## Hf3PtN (110) (Pnma)
r²SCAN results
surface energy γ: 2.30 J m-2

## CoMn2O4 (I41/amd), (110) surface
r²SCAN results
surface energy γ: 1.16 J m-2

## RaTi2O5 (110) (C2)
r²SCAN results
surface energy γ: 0.77 J m-2

## Fe2Zn (105) (I4/mmm)
r2SCAN+rVV10 results
surface energy γ: 2.28 J m-2